- Cu2HfSe3 (C2/m): r2SCAN m_e* 0.83 m_e
- Mg2 Pb3 S5 (C2/m): r2SCAN hole effective mass m_h* harmonically averaged over directions 0.274 m_e
- Cd2 Mg2 S3 Se1 (R3m): PBEsol+D3 hole effective mass m_h* harmonically averaged over directions 0.459 m_e
- W2Ge (P-31m): r2SCAN calculated density 13.09 g/cc, average nearest-neighbor distance 2.449 Å, lattice parameter along the a axis 5.720 Å, mean distance between the germanium site and the 6 closest atoms 2.564 Å
- Pd4AgGa (Cmmm): MACE-MPA-0 (machine-learned potential) softest optical mode frequency at q = 0 (negative if unstable) 92.44 1/cm
- Ag2 Ba1 (Cmmm): r2SCAN Debye temperature derived from elastic moduli 170.3 K
- C₂H₃AuClN (P2₁/m): r²SCAN+D3(BJ) lattice parameter along the a axis 3.915 Å, cell length b 6.127 Å, lattice constant c 9.045 Å, calculated density 4.191 g/cc, average nearest-neighbor distance 1.360 Å, conventional-cell β 92.68 degrees
- K1 Se3 Sr1 Y1 (Cmcm): PET-OMAD-S (machine-learned potential) (remark: doubtful: the cell's symmetry or starting geometry may have kept it from a lower structure) volume per atom 52.8 Å3/atom
- C2 Hf3 N2 Ta1 (R3̄m): SCAN (remark: doubtful: it includes the strain energy of another functional's geometry) formation energy from the elements -1.47 eV/atom
- O3 Pb1 Zn2 (Immm), at a pressure of 5 GPa: DD-RSH-CAM+SOC calculated bandgap 2.98 eV
- Al4 As1 B2 N4 P1 (Cm): r²SCAN+D3(BJ)-ATM formation energy from the elements -0.90 eV/atom
- Co3 Cu5 Ni1 Pt1 (P4mm): PBEsol calculated density 10.83 g/cc, average nearest-neighbor distance 2.494 Å, lattice parameter along the a axis 2.550 Å, lattice constant c 17.65 Å, avg. 1NN shell distance (Cu site) 2.590 Å
- Cs1 Cu1 F6 (R3̄), in the unit cell of CsAuF₆: HSE06 calculated minimum direct energy gap 2.921 eV, hole effective mass m_h* harmonically averaged over directions 7.379 m_e
- Sr4CaZn (P4/mmm): PBEsol density of states N(E) averaged over approximately E_F ± 0.2 eV 1.130 states/eV per atom, isotropic shear modulus μ (Hill approximation) 9.42 GPa, Hill-averaged Young's modulus 23.73 GPa, second-order elastic constant C11 34.24 GPa, second-order elastic constant C12 3.48 GPa, second-order elastic constant C13 12.84 GPa
- C1 Mn2 N2 O2 (C2/m): PBEsol+DMFT largest persistent d-electron local moment in the paramagnet 3.767 μ_B, max. d-shell μ_inst 3.893 μ_B
- Si7GeSn6 (Imm2): r2SCAN volume per atom 26.2 Å3/atom